Mg3In11 [Immm] by r2SCAN -> In 5s electron count per atom (filled states) 1.3, normalized first moment of the occupied In 5s projected density of states about E_F -5.04 eV, In 5p electron count per atom (filled states) 2.1, normalized first moment of the occupied In 5p projected density of states about E_F -3.21 eV
rhombohedral Au2Bi2Sb [R-3m, #166] by r²SCAN+rVV10 -> Sb 5s electron count per atom (filled states) 1.8, normalized first moment of the occupied Sb 5s projected density of states about E_F -9.31 eV, Sb 5p electron count per atom (filled states) 3.4, normalized first moment of the occupied Sb 5p projected density of states about E_F -3.48 eV
tetragonal InMoSbO6 [P42nm, #102] by r2SCAN -> Sb 5s electron count per atom (filled states) 0.8, band center ε_5s − E_VBM of occupied Sb states -10.16 eV, Sb 5p electron count per atom (filled states) 1.1, band center ε_5p − E_VBM of occupied Sb states -6.90 eV, O 2p electron count per atom (filled states) 5.0, band center ε_2p − E_VBM of occupied O states -4.78 eV
cubic Fe2CoSn [F-43m, #216] by r2SCAN -> Sn 5p electron count per atom (filled states) 3.3, normalized first moment of the occupied Sn 5p projected density of states about E_F -4.31 eV
monoclinic V3AsO9 [Cc, #9] by r2SCAN -> O 2p electron count per atom (filled states) 4.7, band center ε_2p − E_VBM of occupied O states -2.59 eV
tetragonal ordered Ca4As2.5P0.5 [I-4, #82] by r²SCAN+rVV10 -> As 4s electron count per atom (filled states) 1.8, normalized first moment of the occupied As 4s projected density of states about E_F -9.39 eV, As 4p electron count per atom (filled states) 4.8, normalized first moment of the occupied As 4p projected density of states about E_F -1.22 eV, P 3p electron count per atom (filled states) 4.8, normalized first moment of the occupied P 3p projected density of states about E_F -1.19 eV
rhombohedral Pt2ZnGa4 [R-3m, #166] by r2SCAN -> Ga 4p electron count per atom (filled states) 2.1, normalized first moment of the occupied Ga 4p projected density of states about E_F -3.77 eV
ZnTiF6·6H2O [R-3] by r²SCAN+rVV10 -> H 1s electron count per atom (filled states) 0.3, band center ε_1s − E_VBM of occupied H states -6.68 eV, F 2p electron count per atom (filled states) 5.6, band center ε_2p − E_VBM of occupied F states -3.13 eV
monoclinic La6NiRu2 [C2/m, #12] by r2SCAN -> La 5d electron count per atom (filled states) 2.1, normalized first moment of the occupied La 5d projected density of states about E_F -1.69 eV, La 4f electron count per atom (filled states) 0.2, normalized first moment of the occupied La 4f projected density of states about E_F -1.76 eV, Ni 3d electron count per atom (filled states) 8.9, normalized first moment of the occupied Ni 3d projected density of states about E_F -2.13 eV
monoclinic Fe2SnCl8 [C2/m, #12] by r²SCAN+U+rVV10 -> Fe 3d electron count per atom (filled states) 5.9, band center ε_3d − E_VBM of occupied Fe states -5.85 eV, Sn 5s electron count per atom (filled states) 1.9, band center ε_5s − E_VBM of occupied Sn states -4.41 eV, Sn 5p electron count per atom (filled states) 1.3, Cl 3p electron count per atom (filled states) 5.5
monoclinic In3SbS6 [P21/m, #11] by r²SCAN+rVV10 -> S 3p electron count per atom (filled states) 4.6, band center ε_3p − E_VBM of occupied S states -2.36 eV
Sr2Pd4SnSi3 [P-4m2] by r2SCAN -> Si 3p electron count per atom (filled states) 3.0, normalized first moment of the occupied Si 3p projected density of states about E_F -3.09 eV